HSE06 predicts that a Mg_Si-P_C pair in 4H-carborundum (4H polytype, charge +1, spin 1, on the quasi-cubic site of C and the quasi-cubic site of Si, about Cs symmetry, nucleus: Si with 4 C at 1.86 to 1.92 Å, 1.89 Å from the atom with the most spin, mean of 2 alike) has a site spin magnetisation (Voronoi-cell integration) of 0.012 electrons, a site-projected net spin of s character (PAW sphere) of -0.003 electrons, a p contribution to the site's PAW-sphere spin magnetisation of -0.003 electrons and an integrated d spin density inside the atomic PAW sphere of 0.011 electrons.
r²SCAN on HSE06 geometries predicts that La_Hf in ferroelectric orthorhombic hafnium(IV) oxide (charge +1, spin 1, about C1 symmetry, nucleus: Hf with 7 O at 2.03 to 2.26 Å, 8.28 Å from the atom with the most spin) (remark: a lower, rearranged state exists; the defect's images may have set the spin's place; the electron may be partly the host's own) has a site spin magnetisation (Voronoi-cell integration) of 0.006 electrons.